With DFT-r2SCAN, we obtain for Mg4Sb2O9 [P-3c1, trigonal] a D_calc of 4.98 g cm⁻³, a formation energy with respect to competing phases of -13 meV per atom and an E_coh per atom of 4.87 eV atom⁻¹.
Calculations on Ag12Ti5SnS18 [P21, monoclinic] with DFT-HSE06 yield a bandgap calculated with spin–orbit coupling (SOC) of 1.24 eV.
Calculations on FeCo7Cu2Te2 [P-3m1, trigonal] with DFT-r2SCAN yield a D_calc of 7.78 g cm⁻³, a formation energy with respect to competing phases of 86 meV per atom, an E_coh per atom of 4.17 eV atom⁻¹ and a density of states at the Fermi energy of 0.64 per eV per atom.
With r2SCAN+rVV10, we obtain for Mg5Bi2Te2 [P-3m1, trigonal] a G of 12 GPa and an E-modulus of 32 GPa.
With DFT-r2SCAN, we obtain for CeSmN2 [I41/amd, tetragonal] (remark: 4f moments left out; the magnetic order is undecided) a highest magnetic moment on any atom of 0.50 Bohr magnetons, a saturation magnetization of 0.00 T, an abs((N_↑ − N_↓)/(N_↑ + N_↓)) at E_F of 0.00 % and a ferromagnetic stabilization energy relative to the lowest competing magnetic order of -2 meV per magnetic atom.
Calculations on Sc2CoRhGe2 [P21/m] with DFT-r2SCAN (remark: the magnetic order is undecided) yield a net magnetization of 0.00 μB per atom.
With DFT-r2SCAN, we obtain for interstitial He in Pb(CO3)2 [I-42d] a He binding energy (one added atom) of -0.03 eV, a partial atomic volume of a single added He atom of 5.6 Å^3 and a change in total magnetization of the cell upon insertion of one He atom of 0.00 Bohr magnetons.
With DFT-r2SCAN, we obtain for a (20-1)-oriented TiTaMo surface [Cm, monoclinic] an E_surf of 2.32 J m-2.
With BEEF-vdW, on RPBE's structures, we obtain for a (001)-oriented LaSbTe surface [P4/nmm, tetragonal] (slab: large) an E_ads(O) from BEEF-vdW of 0.12 eV.
Experiment gives SnWO4 (phase not stated) a formation enthalpy of -1163 kJ/mol, or -2.009 eV/atom (298 K). With DFT-r2SCAN, we obtain for α-tin tungstate an E_f of -2.02 eV atom⁻¹.
Calculations on Ta4W18SbP [P4mm, tetragonal] with DFT-r2SCAN yield an E_f of -0.05 eV atom⁻¹.
With a learned potential, on a structure that the potential relaxed and DFT didn't, we obtain for Ni25Ge5BTe9 [I4, tetragonal] a volume after relaxation with a machine-learning interatomic potential instead of DFT of 15.75 Å3/atom, a ΔE_f with both energy and relaxation from an ML potential instead of DFT of -0.264 eV atom⁻¹ and a ΔE_MLIP vs. competing phases (MLIP-relaxed, not DFT-relaxed) of 46 meV per atom.
With r2SCAN+rVV10, we obtain for Ba2(BO3)I [P-3m1, trigonal] a G of 21 GPa and an E-modulus of 53 GPa.
Calculations on a (0001)-oriented CsLuAu2Sb2 surface [P63/mmc, hexagonal] with DFT-r2SCAN yield a workfunction of 1.00 eV.
With DFT-r2SCAN, we obtain for a (114)-oriented LiTa3Ru4 surface [I4/mmm, tetragonal] an E_surf of 2.74 J m-2.
Calculations on Ba27O26Te [Fm-3m, cubic] with PBE0 yield a theoretical band-gap energy of 3.68 eV.
Calculations on Sc4O [P63/mmc, hexagonal] with DFT-PBEsol yield a G of 43 GPa and an E-modulus of 108 GPa.
With r2SCAN+rVV10, we obtain for a (011)-oriented palladium disulfide surface [C2/c, monoclinic] (remark: may be polar) an E_surf of 1.03 J m-2.
With r2SCAN+rVV10, against HSE06's band edges, we obtain for Ga on Ge's site in Cu2Zn2Ge3I12 [P-1] a donor level below the CBM of 1.67 eV, an acceptor ionization energy ΔE_A from the valence band edge of 1.03 eV and a deepest defect level measured from the nearest band edge of 1.03 eV.
With DFT-r2SCAN, we obtain for Si6O11S2 [C2, monoclinic] a theoretical band-gap energy of 2.37 eV.
Calculations on Ag4CdGe2S7 [Cc, monoclinic] with DFT-HSE06 yield a theoretical min. direct gap of 1.92 eV.
With DFT-r2SCAN, we obtain for MoTcO6 [Fm-3m, cubic] a G of 125 GPa and an E-modulus of 318 GPa.
With r2SCAN+rVV10, we obtain for a (100)-oriented BaSb2Te4 surface [Pnma, orthorhombic] an E_surf of 0.37 J m-2.
With the study of adsorption in HSE06 (starting from r2SCAN's structures), we obtain for a (001)-oriented Tb15P14 surface [I4/m, tetragonal] a H adsorption energy (HSE06) of -0.88 eV.